crystal	system	theory	remark	result
bare Ru(0001)	Mo atom (in Cl2Mo; bonded to 2 Cl, and to 4 Ru of the surface) of the adsorbed product of the step MoCl3* → MoCl2* + Cl* (earlier: MoCl5 dissociates at its bond to Cl, then the fragment gives Cl to the face), coverage 0.99 per nm²	r2SCAN+rVV10	the product may have lower forms	shortest bond length Mo-Cl 2.35 Å; longest bond length Mo-Cl 2.36 Å; shortest bond length Mo-Ru (to the surface) 2.26 Å; longest bond length Mo-Ru (to the surface) 3.01 Å; height above the adsorbate-free surface's top heavy atom 1.8 Å
bare Al(111)	Mo atom (in Cl4Mo; bonded to 4 Cl, and to 4 Al of the surface) of the adsorbed product of the step MoCl5 → MoCl4* + Cl*, coverage 0.91 per nm²	r2SCAN+rVV10	the product may have lower forms	shortest bond length Mo-Cl 2.42 Å; longest bond length Mo-Cl 2.47 Å; shortest bond length Mo-Al (to the surface) 2.58 Å; longest bond length Mo-Al (to the surface) 3.01 Å; height above the adsorbate-free surface's top heavy atom 2.1 Å
clean W(110)	Mo atom (in Cl3Mo; bonded to 3 Cl, and to 4 W of the surface) of the adsorbed product of the step MoCl4* → MoCl3* + Cl* (earlier: MoCl5 dissociates at its bond to Cl), θ = 0.88 nm⁻²	r2SCAN+rVV10	the product may have lower forms	shortest bond length Mo-Cl 2.39 Å; longest bond length Mo-Cl 2.71 Å; shortest bond length Mo-W (to the surface) 2.51 Å; longest bond length Mo-W (to the surface) 3.28 Å; height above the adsorbate-free surface's top heavy atom 2.0 Å
bare CoSi₂(111) slab whose topmost trilayer is Si–Co–Si	Mo atom (in Cl3Mo; bonded to 3 Cl, and to 4 Si and 3 Co of the surface) of reacted MoCl5 (split into Cl3Mo (on Co and Si), Cl (on Co and Si) and Cl (on Si)), θ = 0.91 nm⁻²	r2SCAN+rVV10	other products may be lower	shortest bond length Mo-Cl 2.60 Å; longest bond length Mo-Cl 2.70 Å; shortest bond length Mo-Si (to the surface) 2.40 Å; longest bond length Mo-Si (to the surface) 2.48 Å; shortest bond length Mo-Co (to the surface) 2.57 Å; longest bond length Mo-Co (to the surface) 2.60 Å
bare Mo(110)	Mo atom (in Cl4Mo; bonded to 4 Cl, and to 3 Mo of the surface) of the adsorbed product of the step MoCl5 → MoCl4* + Cl*, coverage 0.89 per nm²	r2SCAN+rVV10	the product may have lower forms	shortest bond length Mo-Cl 2.43 Å; longest bond length Mo-Cl 2.61 Å; shortest bond length Mo-Mo (to the surface) 2.45 Å; longest bond length Mo-Mo (to the surface) 3.21 Å; height above the adsorbate-free surface's top heavy atom 2.0 Å